DFT results

Crystal & Symmetry & Case & Theory & Result \\
\hline
CoCu3 & R-3m & (11-20) biaxial strain, ε_∥ = -4.5%, ε_⊥ = 0 & vdW-DF2 & D(E) averaged from about 0.2 eV below to about 0.2 eV above E_F 0.607 states/eV per atom; ⟨v_F⟩ 4.566 10⁵ m/s; degree of spin polarisation around E_F -50.20 %; maximum atom-resolved spin moment 1.606 Bohr magnetons; total energy per atom referenced to zero strain 51.08 meV atom⁻¹; mean in-plane stress σ_∥ (positive = tensile) -16.05 GPa \\
ordered Zr1.5Ti1.5Hg & R32 & under biaxial strain of -1% in the (10-10) plane & DFT-LDA & D(E) averaged from about 0.2 eV below to about 0.2 eV above E_F 0.707 states/eV per atom; total energy per atom referenced to zero strain 2.779 meV atom⁻¹; mean in-plane stress σ_∥ (positive = tensile) -2.335 GPa \\
TiWMoNi & F-43m & - & DFT-LDA & D(E) averaged from about 0.2 eV below to about 0.2 eV above E_F 1.266 states/eV per atom; ⟨v_F⟩ 2.596 10⁵ m/s \\
rocksalt YBi & - & - & DFT (PBEsol) & D(E) averaged from about 0.2 eV below to about 0.2 eV above E_F 0.153 states/eV per atom; ⟨v_F⟩ 7.463 10⁵ m/s \\
ordered Sn0.5Ge0.5C4 & R3m & - & r2SCAN meta-GGA & D(E) averaged from about 0.2 eV below to about 0.2 eV above E_F 0.119 states/eV per atom \\
MgCoSn2H6 & Amm2 & - & r2SCAN meta-GGA & D(E) averaged from about 0.2 eV below to about 0.2 eV above E_F 0.222 states/eV per atom \\
BaCrSb2 & I4/mmm & uniaxially strained by +1.6% along [001] & DFT (PBEsol) & D(E) averaged from about 0.2 eV below to about 0.2 eV above E_F 0.712 states/eV per atom; maximum atom-resolved spin moment 3.094 Bohr magnetons; total energy per atom referenced to zero strain 0.812 meV atom⁻¹; σ (uniaxial, tension positive) 0.683 GPa \\
Al3FeCo2Ni2 & I4mm & +0.8% uniaxial strain along [100] & DFT (PBEsol) & D(E) averaged from about 0.2 eV below to about 0.2 eV above E_F 0.563 states/eV per atom; degree of spin polarisation around E_F -21.55 %; maximum atom-resolved spin moment 2.764 Bohr magnetons; total energy per atom referenced to zero strain 0.478 meV atom⁻¹; σ (uniaxial, tension positive) 2.058 GPa \\